DFT results

| Formula | System | Functional | Remark | Nuclear quadrupole coupling constant C_Q of ¹⁷O [MHz] |
|---|---|---|---|---|
| low-density a-InGaZnO₄ model with ρ = 4.75 g·cm⁻³ | O atom (bonded to 2 Ga and 2 Zn; 2.83 Å from the defect) at an O vacancy holding two H (charge 0; as two H on metals; the missing O was bonded to 1 In, 1 Ga and 1 Zn; nearest metals Ga at 2.0 Å, Zn at 2.2 Å, In at 2.2 Å, Ga at 3.0 Å and Zn at 3.7 Å) | HSE06 on r2SCAN geometries | such values missed their lab check; a learned potential made the glass | 2.95 |